DFT results

[r²SCAN+rVV10] C5H9DyN2O8 (space group C2221): electron mass (along c) = 3.0 m_e, electron mass (along a) = 7.6 m_e